Simulation summary

## SrPt₅(10-10) surface (P6/mmm, No. 191)
r²SCAN+rVV10 results
E_surf: 1.86 J m⁻²

## Y₄NiAg(331) surface (F-43m, No. 216), non-spin-polarized
r2SCAN meta-GGA results
E_surf: 1.17 J m⁻²

## lithium zinc germanate(010) surface (Pc, No. 7)
r2SCAN meta-GGA results
E_surf: 0.90 J m⁻²

## CaTi₂O₄(131) surface (Cmcm, No. 63)
r2SCAN meta-GGA results
E_surf: 1.19 J m⁻²

## NiZnAl₄(101) surface (I4₁/amd, No. 141), non-spin-polarized
r2SCAN meta-GGA results
E_surf: 1.53 J m⁻²

## beta-ZnP2 (P21/c), (210) surface
r²SCAN+rVV10 results
E_surf: 0.85 J m⁻²

## IrIn(211) surface (Pm-3m, No. 221)
r2SCAN meta-GGA results
E_surf: 1.32 J m⁻²

## InAsTe3 (R3m), (0001) surface
r²SCAN+rVV10 results
E_surf: 0.18 J m⁻²

## K2BeO2 (P21/c), (001) surface
r2SCAN meta-GGA results
E_surf: 0.35 J m⁻²

## YCuSb₂(111) surface (P4/nmm, No. 129)
DFT (PBEsol) results
E_surf: 0.91 J m⁻²

## Na₆GaGe₂(100) surface (C2/m, No. 12)
r²SCAN+rVV10 results
E_surf: 0.19 J m⁻²

## HfZr₄C₄(101) surface (C2/m, No. 12)
r2SCAN meta-GGA results
E_surf: 1.93 J m⁻²

## LiCuO (I4/mmm), (110) surface
r2SCAN meta-GGA results
E_surf: 0.46 J m⁻²

## AgCuAl₂Te₂Se₂(001) surface (C2, No. 5)
r²SCAN+rVV10 results
E_surf: 0.72 J m⁻²

## Ca₃In₂O₆(010) surface (Pbam, No. 55)
r2SCAN meta-GGA results
E_surf: 1.12 J m⁻²

## Hg2SiF5 (Cm), (021) surface
r²SCAN+rVV10 results
remark: perhaps lowered by a distortion
E_surf: 0.32 J m⁻²

## Ta₄AlC₃ MAX phase(10-11) surface
r2SCAN meta-GGA results
E_surf: 2.47 J m⁻²

## ZnBeSi₂N₄(100) surface (Pc, No. 7)
r2SCAN meta-GGA results
E_surf: 2.31 J m⁻²

## BaZr(BO3)2 (R-3c), (01-12) surface
r2SCAN meta-GGA results
E_surf: 0.85 J m⁻²

## stannite CuZn2GaSe4 (I-42m), (101) surface
r2SCAN meta-GGA results
E_surf: 0.52 J m⁻²

## phosphorus sesquisulfide(101) surface (Pnma, No. 62)
r²SCAN+rVV10 results
E_surf: 0.13 J m⁻²

## NbCrSi (P-62m), (10-11) surface, no spin
DFT (PBEsol) results
E_surf: 3.10 J m⁻²

## tolovkite (IrSbS) (P2₁3, No. 198), (211) facet
r2SCAN meta-GGA results
remark: may be polar
E_surf: 1.57 J m⁻²

## tricalcium uranate(101) surface (P2₁/c, No. 14)
r2SCAN meta-GGA results
E_surf: 1.13 J m⁻²

## Co₇Al₃(010) surface (C2/m, No. 12)
r2SCAN meta-GGA results
E_surf: 2.26 J m⁻²

## Zr₄CuAl(11-20) surface (P-6m2, No. 187)
r2SCAN meta-GGA results
E_surf: 1.65 J m⁻²

## BaCaZnP₂(011) surface (Cmc2₁, No. 36)
r²SCAN+rVV10 results
remark: may be polar
E_surf: 0.92 J m⁻²

## Sc₃Cu(021) surface (Pnma, No. 62)
r2SCAN meta-GGA results
E_surf: 1.56 J m⁻²

## Zr₃AlN(011) surface (Cmcm, No. 63)
r2SCAN meta-GGA results
E_surf: 1.93 J m⁻²

## zincblende mercury telluride(211) surface
DFT (PBEsol) results
E_surf: 0.23 J m⁻²

## B2 ScAl(210) surface
r2SCAN meta-GGA results
E_surf: 1.56 J m⁻²

## Sc₇Rh₂Se₂(010) surface (Imm2, No. 44)
r2SCAN meta-GGA results
E_surf: 0.97 J m⁻²